First-principles data

crystal  symmetry  theory  remark  magnetic moment per atom [Bohr magnetons per atom]
Zr3B4N  R-3m  DFT (PBEsol)  -  0.0
Ba₆Ru₂NH₁₂F  P4/mnc  DFT (r2SCAN)  -  0.0
Ba2Ge  Pnma  DFT (r2SCAN)  -  0.0
K₄CuIn₅Se₁₀ (potassium copper indium selenide)  I-4  r2SCAN+rVV10  -  0.0
BaSrF4  I41/amd  DFT (r2SCAN)  -  0.0
Nb₄VBe₂Si (niobium vanadium beryllium silicide)  I4/mcm  DFT (r2SCAN)  the magnetic order is undecided  0.1
Ag₂Pd₃O₉ (silver palladium oxide)  Immm  DFT (r2SCAN)  the magnetic order is undecided  0.0
MnPd5  Cmmm  DFT (r2SCAN)  the magnetic order is undecided  0.9
Cs₂SnI₂Cl₄  I4/mmm  HSEsol  -  0.0
IrSi₃As₃  P2₁  DFT (r2SCAN)  -  0.0
NiGe (nickel germanide)  Cmcm  DFT (r2SCAN)  -  0.0
Li₆Cr₃Be₂Si₆F₆  I4/mmm  DFT (r2SCAN)  -  0.0